{"compound": "isolated S⁰–Ta⁰ atom pair", "system": "lowest state found, a positive value means Ta is the positive end of the dipole", "method": "scalar-relativistic r2SCAN", "dipole moment (1.2 Å apart) [D]": -1.12, "dipole moment (1.3 Å apart) [D]": -0.54, "dipole moment (1.4 Å apart) [D]": 0.36, "dipole moment (1.5 Å apart) [D]": 0.95, "dipole moment (1.6 Å apart) [D]": 1.40, "dipole moment (1.8 Å apart) [D]": 2.18}